DFT results

Compound; Case; Functional; Remark; Result
vitreous La2Si2O7; reaction Si-O + NH3 → Si-NH2 + H-O of one molecule with one Si-O bond, at one 1.64 Å bond picked for a low product, with the attacked Si bonded to 4 O, and the leaving O to 1 Si and 2 La at angles of 86° and 165° to the bond, with the molecule beside it, before it reacts; r²SCAN+rVV10; "a learned potential made the glass; other bonds change too"; "q_Bader(attacked Si) 3.21 e; Bader effective charge of the departing O atom -1.56 e; Bader charge of the molecule-derived N -1.30 e; AIM charge on the hydrogen atom being transferred 0.42 e"
amorphous HfSiO4; reaction Si-O + H2S → Si-SH + H-O of one molecule with one Si-O bond, at one 1.65 Å bond picked as typical, with the attacked Si bonded to 4 O, and the leaving O to 1 Si and 2 Hf at angles of 95° and 127° to the bond, before the molecule comes; r²SCAN+rVV10; a learned potential made the glass; "q_Bader(attacked Si) 3.23 e; Bader effective charge of the departing O atom -1.50 e"
a-SiOCN (11 at.% H, Si40O40N18C10H14 supercell); reaction Si-C + CH3OH → Si-OCH3 + H-C of one molecule with one Si-C bond, at one 1.86 Å bond picked as typical, with the attacked Si bonded to 2 O, 1 N and 1 C, and the leaving C to 2 H and 2 Si at angles of 109°, 110° and 112° to the bond, at the transition state; r²SCAN+rVV10; the glass is a bond-switching model; "q_Bader(attacked Si) 3.16 e; Bader effective charge of the departing C atom -1.31 e; Bader charge of the molecule-derived O -1.29 e; AIM charge on the hydrogen atom being transferred 0.32 e"
hydrogenated amorphous silicon-carbon alloy (a-SiC:H) with 42 at.% H (model composition Si40C44H60); reaction Si-CH3 + H2S → Si-SH + CH4 of one molecule with one Si-CH3 bond, representative Si–C bond of 1.88 Å, attacked Si 4-coordinated by C, leaving C bonded to 3 H and 1 Si at 106°, 108° and 120° to the bond, transition state; r²SCAN+rVV10; the glass is a bond-switching model; "q_Bader(attacked Si) 2.68 e; Bader effective charge of the departing C atom -0.22 e; Bader charge of the molecule-derived S -0.54 e; AIM charge on the hydrogen atom being transferred 0.00 e"
Si36O75H6 model of amorphous SiO2 with a 1:6 OH-to-Si ratio; reaction Si-OH + CH3OH → Si-OCH3 + H2O of one molecule with one Si-OH bond, at one 1.61 Å bond picked as typical, with the attacked Si bonded to 4 O, and the leaving O to 1 H and 1 Si at an angle of 122° to the bond, with the molecule beside it, before it reacts; r²SCAN+rVV10; the glass is a bond-switching model; "q_Bader(attacked Si) 3.26 e; Bader effective charge of the departing O atom -1.46 e; Bader charge of the molecule-derived O -1.19 e; AIM charge on the hydrogen atom being transferred 0.62 e"
silicon (amorphous, hydrogenated, 10 at.% H, cell formula H12Si108); reaction Si-H + CH3OH → Si-OCH3 + H2 of one molecule with one Si-H bond, at one 1.49 Å bond picked for a low product, with the attacked Si bonded to 1 H and 3 Si, and the leaving H to 1 Si, with the molecule beside it, before it reacts; r²SCAN+rVV10; a learned potential made the glass; "q_Bader(attacked Si) 0.66 e; Bader effective charge of the departing H atom -0.63 e; Bader charge of the molecule-derived O -1.18 e; AIM charge on the hydrogen atom being transferred 0.59 e"
a-SiO2 (normal density, bond-switching model); reaction Si-O + HCl → Si-Cl + H-O of one molecule with one Si-O bond, in the product, at one 1.63 Å Si–O bond picked for a low product, with the attacked Si bonded to 4 O, and the leaving O to 2 Si at 130° to the bond; r²SCAN+rVV10; the glass is a bond-switching model; "q_Bader(attacked Si) 3.21 e; Bader effective charge of the departing O atom -1.47 e; Bader charge of the molecule-derived Cl -0.76 e; AIM charge on the hydrogen atom being transferred 0.66 e"